DFT results

Crystal; Symmetry; Method; Debye temperature from elastic wave velocities [K]
orthorhombic ordered W0.25Mo0.75C; Pmm2, #25; DFT-PBEsol; 765.7
tetragonal Ba2MgS2Cl2; I4/mmm, #139; DFT-PBEsol; 247.8
tetragonal InAsS4; I-4, #82; DFT-PBEsol; 193.3
Ba2SeH2; P-3m1; DFT (LDA); 231.2
trigonal SnSi3CGe3; P3m1, #156; DFT-PBEsol; 433.2
NaLiTa2S4; P-3m1; LDA+SOC; 402.0
monoclinic VPtGe; P2_1/m, #11; DFT-HSE06; 372.2
In2PSb; Pmn21; PET-OMAD-S (machine-learned potential); 217.2
hexagonal TiPtSi; P-62m, #189; DFT-PBEsol; 424.9
orthorhombic Al3P2As; Imm2, #44; PET-OMAD-S (machine-learned potential); 449.8
orthorhombic CsScTe2; Ama2, #40; DFT-r2SCAN; 81.74
monoclinic Re3FeB4; Pm, #6; PET-OMat-S (machine-learned potential); 466.9